First-principles data

hydroxylated (101) surface of α-cristobalite SiO₂, 4.9 OH nm⁻², all single silanols, reaction O-Hf(C5H5)(NMe2)2* + H → O-Hf(C5H5)(NMe2)* + HNMe2 (ligand's removal by a hydrogen atom; following O-H* + HfCp(NMe2)3 → O-Hf(C5H5)(NMe2)2* + HNMe2; the grafted Hf is bonded to one O of the surface), cell cross-section 1.63 nm² parallel to the surface | r2SCAN+rVV10 (remark: not checked against measurements; other bonds change too) | Eb,rev referenced to the adsorbed products: 1.12 eV | maximum uphill energy along the full pathway through desorption, from any state to any later one: 1.13 eV
otherwise clean Si(001)-(2×1) with one subsurface Ge atom directly below the reaction site, reaction SiH3* → SiH2* + H* (decomposition of an adsorbed fragment; the group's H moves to a surface Si atom that is three or more bonds from its site, and its Si atom bonds to a surface Si atom that is bonded to its site) at the two atoms of one dimer (Si-SiH3 and Si-H), cell cross-section 2.36 nm² parallel to the surface | r2SCAN+rVV10 (remark: this method missed its lab check on barriers; a bare dimer is flat rather than buckled in some state; a spin crossing wasn't calculated; a structure isn't fully relaxed; the product isn't quite the equation's) | reverse activation energy from an intermediate: 0.41 eV
β-Si3N4(0001) with 6.0 NH2 and 6.0 NH per nm², etch step (*N)2(*NH)Si(NH2) + HF(g) + HF(g) → (*N)2(*NH)SiF + HF(g) + NH3(g) (HF replacing NH2, with a second HF as the proton's relay), 1.50 nm² cell | r2SCAN+rVV10 (remark: this method missed its lab check on barriers; a higher saddle may lie on the way; the saddle covers only a later part of the step; the saddle covers only part of the step) | reverse barrier height referenced to the adsorbed products: 1.33 eV
missing O atom near the interface of amorphous HfO₂ with amorphous In₂O₃, 0.6 Å into the amorphous In2O3 from interface 1, total charge +2, reaction: H in the O vacancy + H on a nearby anion → the vacancy + H2 | HISS (remark: one path at one site in one model; not checked against measurements) | activation energy of the reverse reaction: 0.31 eV
Si(111) with every top Si atom bearing a single H, etch step (*Si)3SiF + HF(g) + NH3(g) → (*Si)2SiF2 + *SiH + NH3(g) (HF breaking the Si-Si back bond, with NH3 as the proton's relay), simulation cell with a 1.15 nm² cross-section parallel to the surface | r2SCAN+rVV10 (remark: this method missed its lab check on barriers; a higher saddle may lie on the way; the saddle covers only a later part of the step; the saddle covers only part of the step) | reverse barrier height referenced to the adsorbed products: 1.40 eV
O vacancy near an interface of the HfO₂/SiO₂/Si(001) stack, 0.7 Å into the amorphous SiO2 from interface 1, the upper (001) face of Si against SiO2, total charge 0, reaction: Si-Si + HF → Si-F + H-Si | RPBE (remark: one path at one site in one model; an end point may not be fully relaxed; not checked against measurements) | activation energy of the reverse reaction: 2.49 eV
amorphous Al₂O₃ with 7.2 × 10¹⁴ F atoms/cm², etch step *AlF2 + *O + HF(g) + H2O(g) → *AlF2-F + *O-H + H2O(g) (HF splitting its H-F bond over AlF2 and O, with H2O as the proton's relay), initial bond lengths of the site's one Al: Al–F 1.65 and 1.72 Å, Al–O 1.79 and 1.82 Å, 1.11 nm² surface cell | RPBE//r2SCAN+rVV10 (remark: not checked against measurements; a higher saddle may lie on the way; one patch of a glass that a learned potential made; one site of one small amorphous model; other bonds change too; the barrier may be largely the molecule's release from another site; the saddle covers only a later part of the step; the saddle covers only part of the step; the surface is metastable, as it has a lower form) | reverse activation energy from an intermediate: 0.41 eV
Si dangling bond backed by two C and one N near the nitrided SiO2/4H-SiC(11-20) interface, 0.6 Å into the 4H-SiC from interface 1, total charge 0, reaction: Si• + HCl → Si-Cl + H | DFT (r2SCAN) (remark: one path at one site in one model; the products have a lower arrangement; not checked against measurements) | activation energy of the reverse reaction: 0.44 eV
near-interface V_O, SiO₂ on Si-strained Si₀.₇₅Ge₀.₂₅(001), 0.9 Å into the Si0.75Ge0.25 from interface 1, total charge 0, reaction: Si-Si + H2 → Si-H + H-Si | RPBE (remark: one path at one site in one model; not checked against measurements) | activation energy of the reverse reaction: 1.76 eV
hydroxylated anatase TiO₂(001), with 4.7 terminal OH per nm², etch step *Ti + *OH + HF(g) + HF(g) → *Ti-F + HF(g) + H2O(g) (HF turning OH into H2O, with a second HF as the proton's relay), simulation cell with a 1.28 nm² cross-section parallel to the surface | RPBE//r2SCAN+rVV10 (remark: not checked against measurements; other bonds change too) | reverse barrier height referenced to the adsorbed products: 0.19 eV | effective activation energy Ea,eff (largest uphill climb from any state to a later one, desorption included): 0.80 eV
a Si dangling bond (backed by two O and one Si) near the interface of SiO2 on Si(110), 1.4 Å into the amorphous SiO2 from interface 1, total charge 0, reaction: Si-H + HF → Si-F + H2 | RPBE (remark: one path at one site in one model; the products have a lower arrangement; not checked against measurements) | activation energy of the reverse reaction: 1.81 eV | ΔE_rxn: -0.33 eV
a regular Si-O bond near the interface of amorphous SiO2 on amorphous InGaZnO4 (model 2), 0.8 Å into the amorphous SiO2 from interface 2, total charge 0, reaction: Si-O + H2O → Si-OH + H-O | hybrid DFT (HSE06) (remark: one path at one site in one model; an end point may not be fully relaxed; more than one step, with one saddle converged; the path dips below its end; not checked against measurements) | activation energy of the reverse reaction: 0.27 eV
(2×1)-reconstructed Ge(100) surface with each dimer atom capped by a single H, etch step (*Ge)GeF3 + HF(g) + H2O(g) → *GeH + GeF4(g) + H2O(g) (HF breaking the last Ge-Ge back bond, with H2O as the proton's relay; once the site has reacted with 2 HF), computational cell spanning 1.28 nm² in the surface plane | HSE06-D3(BJ)//r2SCAN+rVV10 (remark: r2SCAN+rVV10 missed its lab check on barriers; may include the relief of strain in an etched pit) | reverse activation barrier with respect to the adsorbed final state: 1.16 eV
clean Ge₀.₈₇₅Sn₀.₁₂₅(001)-(2×1), coherently strained to the Ge lattice constant (−1.9%), reaction BH3(g) → BH2* + H* (dissociative adsorption) at the two atoms of one dimer (bare Ge and bare Ge), cell cross-section 2.56 nm² parallel to the surface | HSE06-D3(BJ)//r2SCAN+rVV10 (remark: r2SCAN+rVV10 missed its lab check on barriers; one random arrangement of the alloy; other bonds change too) | reverse reaction barrier: 0.12 eV
bare (001) face of tetragonal-phase SrTiO₃, terminated by a SrO plane, etch step *OH + *OH → *O + H2O(g) (H2O forming from OH and a neighbouring OH; once the site has reacted with 2 HCl), simulation cell with a 1.21 nm² cross-section parallel to the surface | ωB97M-V//r2SCAN+rVV10 (remark: not checked against measurements; a higher saddle may lie on the way; the initial surface may have a lower form; the product is barely a minimum; the saddle covers only a later part of the step; the saddle covers only part of the step) | reverse barrier height referenced to the adsorbed products: 0.05 eV
Cl-terminated (1̄11) surface of monoclinic HfO₂ with 9.2 Cl atoms per nm², ligand transfer Cl* + Sn(acac)2 → acac* + SnCl(acac), which hands acac to a top Hf atom (originally bonded to 4 O and 3 Cl), simulation cell with a 1.31 nm² cross-section parallel to the surface | r2SCAN+rVV10 (remark: this method missed its lab check on barriers; a far lower form of the product probably exists; a lower path may exist; includes the strain of a crowded layer; the saddle may be that of another motion) | reverse barrier height referenced to the adsorbed products: 1.33 eV
clean AlN(0001)-2×2 with Al adatoms, reaction GeH4(g) → GeH3* + H* (dissociative adsorption; GeH3 goes to the Al rest atom and H to the Al adatom) at an adatom and the nearest rest atom (bare Al and bare Al), 1.00 nm² cell | RPBE//r2SCAN+rVV10 (remark: r2SCAN+rVV10 missed its lab check on barriers; one fragment hasn't reached its own site; other bonds change too; the product isn't quite the equation's) | reverse reaction barrier: 1.31 eV
pristine GaN(101̄0), etch step (*N)2(*NCl)GaCl → the surface without it + GaCl(g) (GaCl leaving; once the site has reacted with 1 Cl2), computational cell spanning 0.99 nm² in the surface plane | r2SCAN+rVV10 (remark: not checked against measurements; a spin crossing wasn't calculated; it's only for a move to another site; the product is barely a minimum; the saddle may be that of another motion) | reverse activation barrier with respect to the adsorbed final state: 0.02 eV
bare MgO(100), etch step PF3(g) → F (on 2 Mg) + PF2 (on 2 Mg and 1 O) (PF3 breaking its P-F bond), 1.41 nm² cell | r2SCAN+rVV10 (remark: not checked against measurements; the path starts from an adduct; the product is barely a minimum; the saddle covers only a later part of the step; the saddle covers only part of the step; the saddle may be that of another motion) | activation energy of the reverse reaction: 0.00 eV
N dangling bond (backed by two Ga and one Al) near the interface of Si₃N₄ on the polar faces of Al₀.₂₅Ga₀.₇₅N, 1.0 Å into the Al0.25Ga0.75N from interface 2, the N face, (000-1), of Al0.25Ga0.75N against Si3N4, total charge 0, reaction: N• + H2 → N-H + H | LC-ωPBE (remark: one path at one site in one model; the dangling bond's spin starts on another atom; the bonds that change differ from those named; the released atom ends up bonded, not free; an end point may not be fully relaxed; more than one step, with one saddle converged; the path dips below its end; not checked against measurements) | activation energy of the reverse reaction: 0.66 eV
an O vacancy near the interface of monoclinic HfO2(001) on amorphous SiO2, 0.7 Å into the monoclinic HfO2 from interface 1, total charge +1, reaction: H in the O vacancy → the vacancy + H on a nearby anion | HISS (remark: one path at one site in one model; the end is hardly a minimum; not checked against measurements) | activation energy of the reverse reaction: 0.03 eV | ΔE_rxn: 3.60 eV
F-covered Nb(110) (3.3 F atoms per nm² on the terrace), etch step *NbO + *F → NbOF(g) (the Nb is an adatom, and takes F from the terrace), simulation cell with a 1.23 nm² cross-section parallel to the surface | RPBE//r2SCAN+rVV10 (remark: not checked against measurements) | reverse barrier height referenced to the adsorbed products: 0.49 eV
Ge(001)-(2×1) with all other surface sites capped by H, reaction GeH4(g) → GeH3* + H* (dissociative adsorption; GeH3 goes to the Ge atom and H to the Sn atom) at the two atoms of one dimer (bare Ge and bare Sn), cell cross-section 2.56 nm² parallel to the surface | rev-vdW-DF2//r2SCAN+rVV10 (remark: r2SCAN+rVV10 missed its lab check on barriers; other bonds change too; the product isn't quite the equation's) | reverse reaction barrier: 0.61 eV
missing O atom near the interface of amorphous Al₂O₃ with amorphous InGaZnO₄, 2.4 Å into the amorphous InGaZnO4 from interface 1, total charge 0, reaction: the O vacancy + H2 → 2 H on its cations | RPBE (remark: one path at one site in one model; the H2 is bound to the site; may include a change elsewhere in the stack; not checked against measurements) | activation energy of the reverse reaction: 1.39 eV
a Si dangling bond (backed by two N and one O) near the interface of Si2N2O on Si(001), 3.5 Å into the amorphous Si2N2O from interface 1, total charge 0, reaction: Si• + HCl → Si-Cl + H | HISS (remark: one path at one site in one model; an end point may not be fully relaxed; more than one step, with one saddle converged; the products have a lower arrangement; not checked against measurements) | activation energy of the reverse reaction: 0.19 eV
normal As–As bond in the vicinity of the In₀.₅Ga₀.₅As(001)/Al₂O₃ interface (In₀.₅Ga₀.₅As with As termination), 1.2 Å into the In0.5Ga0.5As from interface 1, the upper As-terminated (001) face of In0.5Ga0.5As against Al2O3, total charge +1, reaction: among the atoms of As-H-As, a step that breaks As-As and As-H and forms As-As, O-H and Al-O | HISS (remark: one path at one site in one model; a more direct path may be much lower; more than one step, with one saddle converged; the products have a lower arrangement; not checked against measurements) | activation energy of the reverse reaction: 0.42 eV
Si dangling bond with one back bond each to Ge, O and Si near the SiO₂/Si₀.₅Ge₀.₅(001) interface (Si₀.₅Ge₀.₅ strained to Si), 0.7 Å into the Si0.5Ge0.5 from interface 2, total charge +1, reaction: Si-H → bare Si + H in a nearby bond | DFT (r2SCAN) (remark: one path at one site in one model; the products have a lower arrangement; the same calculation in HSE06 missed its lab check) | activation energy of the reverse reaction: 0.21 eV
a regular Al-O bond near the interface of amorphous Al2O3 on amorphous InGa3Zn2O8, 1.9 Å into the amorphous Al2O3 from interface 1, total charge 0, reaction: Al-O + H2 → Al-H + H-O | r2SCAN+rVV10 (remark: one path at one site in one model; the bonds that change differ from those named; the end is hardly a minimum; not checked against measurements) | activation energy of the reverse reaction: 0.02 eV | ΔE_rxn: 0.85 eV
regular zinc-oxygen bond near the interface of amorphous HfO₂ on amorphous InGaZn₄O₇, 0.2 Å into the amorphous HfO2 from interface 1, total charge 0, reaction: Zn-O + H2 → Zn-H + H-O | DFT (r2SCAN) (remark: one path at one site in one model; an end point may not be fully relaxed; not checked against measurements) | activation energy of the reverse reaction: 0.99 eV
N3≡Ga• dangling bond near the Si₃N₄/GaN polar-face interfaces, 0.6 Å into the GaN from interface 1, the Ga face, (0001), of GaN against Si3N4, total charge 0, reaction: Ga-H + H′2 → Ga-H′ + HH′ | DFT (r2SCAN) (remark: one path at one site in one model; the H2 is bound to the site; the end is hardly a minimum; not checked against measurements) | activation energy of the reverse reaction: 0.00 eV | ΔE_rxn: 0.70 eV
O vacancy in the near-interface region of amorphous Al₂O₃ on (001)-oriented bixbyite In₂O₃, 5.1 Å into the amorphous Al2O3 from interface 2, total charge +1, reaction: H in the O vacancy → the vacancy + H on a nearby anion | hybrid DFT (HSE06) (remark: one path at one site in one model; the products have a lower arrangement; not checked against measurements) | activation energy of the reverse reaction: 0.04 eV | ΔE_rxn: 2.43 eV
clean GaAs(001)-c(4×4)β, reaction Si2H6(g) → SiH3* + SiH3* (dissociative adsorption) at the two atoms of one dimer (bare As and bare As), the dimer is the middle one of its block, 1.28 nm² cell | RPBE//r2SCAN+rVV10 (remark: r2SCAN+rVV10 missed its lab check on barriers; other bonds change too) | reverse reaction barrier: 0.76 eV